Calculated properties

reaction Ru(CH3C(O)CHC(CH2)O)(acac)2* → Ru(acac)2* + CH3C(O)CHC(CH2)O* on Ru(10-15), acac: acetylacetonate / rev-vdW-DF2 / d(Ru–O) at the transition state for the bond being cleaved 2.38 Å / absolute value of the transition-state imaginary frequency, frozen slab 105 1/cm / Q_ads^TS (Bader, net) -1.79 e / ZPE correction to E_a,fwd -0.05 eV
the reaction RuO3* → RuO2* + O* on Al-terminated RuAl(100) / rev-vdW-DF2 / d(Ru–O) at the transition state for the bond being cleaved 2.69 Å / absolute value of the transition-state imaginary frequency, frozen slab 134 1/cm / Q_ads^TS (Bader, net) -4.06 e / ZPE correction to E_a,fwd -0.03 eV
dissociation of adsorbed RuO2 into adsorbed RuO and adsorbed O on the Ru/Si-terminated (110) surface of CsCl-type RuSi / rev-vdW-DF2 (remark: the barrier may be too low, as DFT didn't follow the whole path; the barrier may be far too high, as the path may not begin at the reactant's lowest pose) / d(Ru–O) at the transition state for the bond being cleaved 2.85 Å / absolute value of the transition-state imaginary frequency, frozen slab 112 1/cm / Q_ads^TS (Bader, net) -1.97 e / ZPE correction to E_a,fwd -0.04 eV